First-principles data

When the etch step (*Ge)2(*GeCl)GeCl + HCl(g) → (*Ge)2GeCl2 + *GeHCl (HCl breaking the Ge-Ge dimer bond) on Cl-terminated Ge(100)-(2×1), one Cl per dimer atom (simulation cell with a 1.28 nm² cross-section parallel to the surface) is calculated with HSE06-D3(BJ)//r²SCAN+rVV10 (remark: not checked against measurements), the adsorption energy before reaction (negative if bound) is -0.17 eV and the reaction energy (from the separated reactants to the product) is 0.12 eV.

When the reaction O-SiMe3* + NH2 → O-SiMe2(CH2)* + NH3 (hydrogen abstraction by a radical; following O-H* + SiMe3(NMe2) → O-SiMe3* + HNMe2; the grafted Si is bonded to one O of the surface) on SiO2(101) surface (α-cristobalite) bearing 4.9 OH/nm² as single silanols (cell cross-section 1.63 nm² parallel to the surface) is calculated with ωB97M-V//r²SCAN+rVV10 (remark: not checked against measurements), the adsorption energy before reaction (negative if bound) is -0.42 eV, the reaction energy (from the separated reactants to the separated products) is -0.33 eV, the reaction energy (from the separated reactants to the adsorbed products, before desorption) is -0.47 eV and the desorption energy of the gaseous product is 0.15 eV.

When the etch step (*Ge)2(*SiH)GeH + HF(g) → (*Ge)(*SiH)GeHF + *GeH (HF breaking the Ge-Ge back bond) on H-terminated Si0.5Ge0.5(100)-(2×1) surface with one H per dimer atom (simulation cell with a 1.22 nm² cross-section parallel to the surface) is calculated with HSE06-D3(BJ)//r²SCAN+rVV10 (remark: not checked against measurements; one random arrangement of the alloy), the adsorption energy before reaction (negative if bound) is -0.18 eV and the reaction energy (from the separated reactants to the product) is 0.49 eV.

We ran HSE06-D3(BJ)//r²SCAN+rVV10 on the etch step (*N)3SiF + HCl(g) → (*N)2SiClF + *NH (HCl breaking the Si-N back bond) on amorphous Si3N4 with surface concentrations [F] = 4.3 nm⁻² and [NH] = 4.3 nm⁻² (reacting Si: initial d(Si-F) = 1.58 Å, d(Si-N) = 1.73, 1.77, 1.80 Å, 1.77 Å bond broken, 1.16 nm² supercell) (remark: not checked against measurements; one patch of a glass that a learned potential made; one site of one small amorphous model; the surface is metastable, as it has a lower form) and found that its adsorption energy before reaction (negative if bound) is -0.42 eV and its reaction energy (from the separated reactants to the product, at the best site found) is -1.43 eV.

When the etch step Cl2(g) → Cl (held as an anion, near the surface but with no covalent bond to it) + Cl (on a further Si and a further Si), with the surface's Si-Si parted (the first reaction of Cl2 near the Ge-Si back bond of (*Si)2(*SiCl)GeCl; Ge in place of the reacting Si atom) on Cl-terminated Si(100)-(2×1), one Cl per dimer atom (simulation cell with a 1.18 nm² cross-section parallel to the surface) is calculated with HSE06-D3(BJ)//r²SCAN+rVV10 (remark: not checked against measurements), the adsorption energy before reaction (negative if bound) is -0.21 eV and the reaction energy (from the separated reactants to the product) is 0.47 eV.

When the reaction NH3(g) + CH3* → NH2* + CH4(g) (exchange with a surface group; the molecule's H atom bonds to the surface group's C atom, and the rest of the molecule stays on the surface) at a surface Al atom next to N on otherwise clean (10-10)-oriented GaN surface (neighbouring N atom carrying H, lateral cell area 1.32 nm²) is calculated with r²SCAN+rVV10 (remark: not checked against measurements), the adsorption energy before reaction (negative if bound) is -1.73 eV, the reaction energy (from the separated reactants to the separated products) is -0.91 eV, the reaction energy (from the separated reactants to the adsorbed products, before desorption) is -1.18 eV and the desorption energy of the gaseous product is 0.26 eV.

We ran RPBE//r²SCAN+rVV10 on the reaction N-AlCl2* + NH3 → N-AlCl(NH2)* + HCl (co-reactant's ligand exchange; following N-H* + AlCl3 → N-AlCl2* + HCl; the grafted Al is bonded to one N and two NH2 of the surface) on AlN(10-10) with adsorbed NH2 (one per top Al) and H (one per top N) (cell cross-section 0.93 nm² parallel to the surface) (remark: not checked against measurements) and found that its adsorption energy before reaction (negative if bound) is 0.01 eV, its reaction energy (from the separated reactants to the separated products) is 1.03 eV, its reaction energy (from the separated reactants to the adsorbed products, before desorption) is 0.54 eV and its desorption energy of the gaseous product is 0.49 eV.

When the ligand transfer O* + COF2 → O-COF* + F*, which hands F to a top Hf atom (originally bonded to 5 O) on clean amorphous HfO2 surface (simulation cell with a 1.19 nm² cross-section parallel to the surface) is calculated with r²SCAN+rVV10 (remark: not checked against measurements; one patch of a glass that a learned potential made), the adsorption energy before reaction (negative if bound) is -2.22 eV, the reaction energy (from the separated reactants to the product) is -3.31 eV and the reaction energy (from the separated reactants to the product, at the best site found) is -3.46 eV.

We ran HSE06-D3(BJ)//r²SCAN+rVV10 on the reaction PH2C(CH3)3(g) → PHC(CH3)3* + H* (dissociative adsorption; PHC(CH3)3 goes to the In atom and H to the P atom) at the two atoms of one dimer (bare In and bare P) on clean (2×4)-reconstructed (001) surface of InP with mixed dimers (cell cross-section 2.77 nm² parallel to the surface) (remark: not checked against measurements) and found that its adsorption energy before reaction (negative if bound) is -1.20 eV and its reaction energy (from the separated reactants to the product) is -0.99 eV.